According to r2SCAN, for the best-conducting or the mean polarisation, epsilon-Ti2N (remark: above a zero of ε1 at 1.48 eV that is too damped to count) has an energy of the lowest plasmon for the best-conducting or the mean polarisation of 9.32 eV.

At the r2SCAN+D4 level, W2Si3As3S4 (P312, No. 149) shows an energy of formation of -0.50 eV per atom.

According to DD-RSH-CAM with spin-orbit coupling, GaSCl (P2_13, No. 198) has a calculated band gap of 5.57 eV.

At the DFT-r2SCAN level, Mg5Al6O14 (R3, No. 146) shows a volume of 9.2 Å³ per atom.

According to r2SCANh, YCu3O3 (Im-3, No. 204) has a volume of 13.1 Å³ per atom.

According to DFT-r2SCAN, CaMg5Ta2O2N6 (Imm2, No. 44) has a net moment of 0.00 μB per atom.

According to DFT-r2SCAN, IrSiP (Pmn2_1, No. 31) has a bulk modulus of 202 GPa.

According to DFT-r2SCAN, Zr3TaC4 (Cmmm, No. 65) has a root-mean-square Fermi velocity of 8.22 10⁵ m/s, a plasma frequency along a of 5.20 eV, a plasma frequency along b of 5.26 eV and a plasma frequency along c of 5.22 eV.